Calculated properties

Within r2SCAN+rVV10, polar o-Hf$_{0.75}$Zr$_{0.25}$O$_{2}$ with 6.25% of the cations replaced by Ga and 1.56% of the O sites left vacant as compensation (zero pressure, single Hf$_{23}$Zr$_{7}$Ga$_{2}$O$_{63}$ SQS realization, uniform (no nucleation or domain walls) switching through the tetragonal phase) (remark: not checked against measurements; the tetragonal structure is distorted) is found to have a switching barrier of 51.6 meV per formula unit, an energy of the reversed state relative to the start, with the dopants left in place of 34.7 meV per formula unit and a spontaneous polarization (half the charge switched along c) of 45.6 μC/cm².
Within HSE06 on r2SCAN+rVV10 geometries, polar o-HfO$_{2}$ with 6.25% of the cations replaced by Ca and 3.12% of the O sites left vacant as compensation (0% biaxially strained (001) film, disorder represented by a single Hf$_{30}$Ca$_{2}$O$_{62}$ SQS, concerted polarization flip along the tetragonal pathway) (remark: not checked against measurements; the tetragonal structure is distorted) is found to have a switching barrier of 55.1 meV per formula unit.